Calculated properties

Q: What does r²SCAN give for Cd<sub>3</sub>Mg<sub>4</sub>O<sub>7</sub> (space group Imm2, #44)?
A: The calculated density is 4.767 g/cm^3, the mean nearest-neighbour distance is 2.019 Å, the lattice parameter a is 3.342 Å, the lattice parameter b is 23.59 Å, the c lattice constant is 4.830 Å and the ⟨d⟩ from the Mg site to its 4 NNs is 1.978 Å.

Q: What does GGA-PBE give for CaPbSn<sub>2</sub>O<sub>6</sub> (space group P4/mmm, #123) (remark: doubtful)?
A: The hole effective mass (harmonic mean over directions) is 1.761 m0.

Q: What does r²SCAN give for Be3CdS3Se (space group R3m)?
A: The volume is 17.5 A^3/atom.

Task: estimate the GGA-PBE result for TiMo<sub>2</sub>C<sub>3</sub> (space group P-6m2, #187) (+4.5% biaxial strain in the (0001) plane).
Answer: perpendicular strain ε<sub>⊥</sub> along the (0001) normal -1.492 %